First-principles data

| crystal | symmetry | case | theory | remark | result | expt. |
|---|---|---|---|---|---|---|
| monoclinic PdPtSi2 | P21/m | Ge substituting for Si (Ge_{Si}) (site 1 of 2), under -3% of biaxial strain in the (010) plane (on the ordered crystal's own axes), 25% Ge | PBEsol | - | density of states N(E) averaged over approximately EF ± 0.4 eV 0.240 states/eV per atom | - |
| rhombohedral ordered Cd0.2Zn0.8S0.8Se0.2 | R3m | - | PET-MAD-S 1.6 (machine-learned potential) | - | min. optical phonon freq. at Γ (imag. as negative) 34.93 cm^-1 | - |
| monoclinic ZrHf2Se6 | C2/m | free-standing 2D crystal, 1 layer | PBE0@PBE | - | theoretical band gap Eg 1.94 eV | - |
| SiO2 | - | (001)-cut slab, about 9 Å thick, with Se for the outermost O | PBEsol | - | mean nearest-neighbour distance 1.681 Å; thickness between the outermost atoms 9.601 Å; dNN between a substituted site and the rest of the film 2.075 Å | - |
| tetragonal Sn2AgLi2 | I41/amd | (001) slab, 9.9 Å film | PBEsol | - | work function φ 3.97 eV | - |
| β-Ta2N | - | - | RPBE | - | density of states N(E) averaged over approximately EF ± 0.4 eV 0.360 states/eV per atom | - |
| Cu2O | Pn-3m | N substituting for O, 25% N | PBEsol | - | lattice constant a 4.219 Å; average of the 4 shortest interatomic distances from the doping site 1.800 Å; lattice volume change on a per-atom basis -0.947 % | - |
| orthorhombic IrTiO4 | Cmmm | (010) slab, 12.9 Å film | PBE | - | work function φ 5.78 eV | - |
| BiSbSe3 | - | free-standing 2D crystal | HSEsol | - | theoretical widest gap in the density of states around EF 1.076 eV; theoretical gap between the highest occupied and lowest unoccupied levels 1.076 eV | - |
| monoclinic WTaGe2Si2 | C2/m | - | PET-OMAD-S (machine-learned potential) | - | min. optical phonon freq. at Γ (imag. as negative) 133.1 cm^-1 | - |
| hexagonal Pd5La | P6/mmm | neutral La-site vacancy (V_{La}), 36-atom cell | PBEsol | - | average displacement of first-nearest-neighbor atoms away from the defect site -0.020 Å; largest displacement of a host atom 0.113 Å | - |
| BiSn | - | (001)-cut slab, about 10 Å thick, with Al for the outermost Sn | r²SCAN | - | work function φ 4.26 eV | - |
| monoclinic Ni2Fe3 | C2/m | (100) slab, 11.3 Å film | LDA | doubtful: the cells may differ in a second way, such as a distortion that only some of them made, so their differences needn't come from the stated change | net magnetic moment μ 1.83 Bohr magnetons per atom | - |
| SnSi5C6 | R3 | - | MS2 | - | theoretical widest gap in the density of states around EF 2.692 eV; theoretical gap between the highest occupied and lowest unoccupied levels 2.692 eV | - |
| monoclinic ordered Hf0.5Zr0.5S2 | C2/m | free-standing 2D crystal, 2 layers | PBE+D3(BJ) | - | ionization energy 6.35 eV | - |
| monoclinic ordered PtS0.5Se0.5Te | Pm | - | rev-vdW-DF2 | - | lattice constant a 4.984 Å; cell length b 3.897 Å; unit-cell edge length c 6.747 Å | - |
| orthorhombic SnSi2Ge3 | Imm2 | (010) slab, 18.0 Å film, hydrogen-capped | HSE06@PBE | - | ionization energy 4.43 eV | - |
| monoclinic CdTe | C2 | Bi substituting for Cd (Bi_{Cd}) (site 2 of 2), under -1.5% of biaxial strain in the (10-10) plane, 1 in 12 | rVV10 | doubtful: it includes the strain energy of another functional's geometry | substitution energy E_sub 1.05 eV | - |
| CaFe2PAs | I4mm | - | LDA | doubtful: it includes the strain energy of another functional's geometry | enthalpy of formation -0.84 eV atom⁻¹ | - |
| AsGaSe2Te | Cm | sheet, 1 layer | LAK | doubtful | conduction band minimum below the vacuum level 5.36 eV | - |
| monoclinic BiS2 | C2/m | (001) slab, 4.4 Å film | LDA | doubtful: it includes the strain energy of another functional's geometry | specific surface energy 0.33 J m-2 | - |
| orthorhombic ReMoS2Te2 | Imm2 | (110) slab, 15.0 Å film | PBE | doubtful: it includes the strain energy of another functional's geometry | specific surface energy 0.41 J m-2 | - |
| tetragonal In2CdSe4 | P-42m | neutral interstitial F atom (F_{i}), 28-atom cell | LDA | - | theoretical widest gap in the density of states around EF 0.870 eV; theoretical gap between the highest occupied and lowest unoccupied levels 0.000 eV | undoped In2CdSe4 (α, P-42m): band gap = 1.55 eV (indirect, photoconductivity) |
| rhombohedral ordered YAl0.5Ga0.5O3 | R-3 | - | SevenNet-0 (machine-learned potential) | doubtful: the cell and its end members may not have kept one structure | formation energy referenced to the R-3c phases of YAlO3 and YGaO3 1.982 meV/atom | - |